Simulation summary

| Compound | Space group | Theory | Formation energy [eV per atom] |
|---|---|---|---|
| La2TcO5 | P21/m | r2SCAN | -2.82 |
| LuKTe2 | #194 | HSE06 | -1.54 |
| MnCuCs2F6 | #139 | r²SCAN+U | -2.69 |
| Al2BeSe4 | #82 | r²SCAN+rVV10 | -0.99 |
| Ni3CoCe2 | #166 | PBE | -0.34 |
| Cr4GeS8 | F-43m | PBE | -0.63 |
| FeSr2H5 | #139 | r2SCAN | -0.45 |
| LaGdPb | P63/mmc | r2SCAN | -0.62 |
| Os3YSi2 | #191 | PBE | -0.42 |
| CsKCo2O4 | P4mm | r²SCAN+U | -1.38 |
| AgNaCl3 | #9 | HSEsol | -1.01 |
| Al2LiB2 | #166 | r2SCAN | -0.09 |
| NiLa2CaO6 | #36 | r²SCAN+U | -2.67 |
| ULi3O4 | #139 | r2SCAN | -2.81 |
| ordered Cs2ZnTe0.5S1.5 | #26 | HSEsol | -1.15 |
| SnNi9Ti2 | #166 | r2SCAN | -0.32 |
| Ir8Fe7 | #164 | r2SCAN | -0.11 |
| BePtC2N2 | #131 | r2SCAN | -0.13 |
| SrCsF3 | #167 | r2SCAN | -3.67 |
| Sr2GaO5B | #5 | r²SCAN+U | -2.84 |
| AuKBr3 | #12 | r2SCAN | -0.96 |
| ordered Sr0.5Ca0.5MnO3 | #20 | r²SCAN+U | -2.54 |
| BaPbC2O6 | #31 | r2SCAN | -1.97 |
| SrHfS4 | P42/mmc | r²SCAN+rVV10 | -1.58 |